Calculated properties

HSE06 hybrid DFT gives KSi₂N₃ (C2/c, No. 15) a volume of 12.2 Å^3/atom.
DFT (PBEsol) gives YCI (C2/m, No. 12) a heat of formation of -0.91 eV atom⁻¹.
r2SCAN, averaged at 300 K gives Y₂CaH₄O₂ (Imm2, No. 44) a ⟨mh*⟩ of 0.69 m₀.
DFT (PBEsol) gives rock-salt lead telluride (Fm-3m, No. 225) a low-frequency dielectric constant of 192.9. Experiment gives it a static permittivity of 412 (rock salt, 300 K).
r2SCAN meta-GGA predicts that ReWTa₂ (Fm-3m, No. 225) has a volume of 16.5 Å^3/atom.
DFT (PBEsol) gives Sc3MoAl3Ge2 (P-62m) a ρ_calc of 4.78 g/cm3 and a DOS(EF) of 0.63 per eV per atom.
r2SCAN+rVV10 predicts that Rb₂GeS₂ (P2₁/m, No. 11) has a heat of formation of -1.08 eV atom⁻¹.
r2SCAN+rVV10 predicts that Li3Ca2MgAs3 (R3m) has a volume of 20.1 Å^3/atom.
mBJ predicts that CuSr₂AsF₂ (P6₃/mmc, No. 194) has a calculated TB-mBJ direct–fundamental bandgap difference ΔEg of 0.30 eV.
HSE06 hybrid DFT gives CuYAsI (P-3m1, No. 164) a calculated energy gap of 1.46 eV.
a learned potential, harmonic, on a structure that the potential relaxed and DFT didn't gives RhNbScH₂ (P4/nmm, No. 129) (element: H) a MLIP-predicted lowest ω_opt(Γ) (< 0 if imaginary) of 73 1/cm, a MLIP highest zone-center phonon frequency without the non-analytical correction of 1305 1/cm, a MLIP-predicted frequency of the softest cell-doubling mode (negative for an unstable mode) of 43 1/cm, a MLIP minimum phonon frequency ω_min (negative if imaginary, otherwise 0) of 0 1/cm, a highest phonon frequency from a machine-learned interatomic potential of 1315 1/cm and a ⟨ωph⟩ (ML potential) of 597 1/cm.
r2SCAN meta-GGA gives Pb₉In₄Hg₄ (I4/m, No. 87) a heat of formation of 0.02 eV atom⁻¹.